| crystal | symmetry | functional | mean distance from Nb to its 8 nearest neighbours [Å] |
|---|---|---|---|
| Hf2NbRh6Zn3 | Immm | PBEsol | 2.643 |